Computed values

At the hybrid DFT (HSE06) level, Au2AgZn in P4/mmm (remark: without LO-TO splitting) shows a highest-frequency Γ mode without LO–TO splitting of 166 1/cm.

At the hybrid DFT (HSE06) level, chalcopyrite CdSiAs2 in I-42d (-1% biaxial strain in the (100) plane) (remark: without LO-TO splitting) shows a highest-frequency Γ mode without LO–TO splitting of 401 1/cm.

At the hybrid DFT (HSE06) level, ZrNH in F-43m (remark: without LO-TO splitting) shows a highest-frequency Γ mode without LO–TO splitting of 1174 1/cm.

According to DFT (PBEsol), double perovskite Ba2ScNbO6 (at 4 GPa) (remark: without LO-TO splitting) has a highest-frequency Γ mode without LO–TO splitting of 820 1/cm.

According to DFT (PBEsol), Ca2CN2F2 in P-3m1 (remark: without LO-TO splitting) has a highest-frequency Γ mode without LO–TO splitting of 2151 1/cm.

According to DFT (PBEsol), TaIrGe in F-43m (remark: without LO-TO splitting) has a highest-frequency Γ mode without LO–TO splitting of 210 1/cm.

According to DFT (r2SCAN), Y3RuZn2 in P4/mmm (remark: without LO-TO splitting) has a highest-frequency Γ mode without LO–TO splitting of 196 1/cm.

At the DFT (PBEsol) level, AlBN2 in R3m (+2% biaxial strain in the (0001) plane) (remark: without LO-TO splitting) shows a highest-frequency Γ mode without LO–TO splitting of 1018 1/cm.

At the hybrid DFT (HSE06) level, HgZnS2 in Cm (remark: without LO-TO splitting) shows a highest-frequency Γ mode without LO–TO splitting of 318 1/cm.

At the DFT (PBEsol) level, SrAu2In5 in C2/m (remark: without LO-TO splitting) shows a highest-frequency Γ mode without LO–TO splitting of 165 1/cm.

According to DFT (PBEsol), SrZrO3 in C2/m (remark: without LO-TO splitting) has a highest-frequency Γ mode without LO–TO splitting of 647 1/cm.

According to DFT (r2SCAN), HgAsP in R3m (remark: without LO-TO splitting) has a highest-frequency Γ mode without LO–TO splitting of 427 1/cm.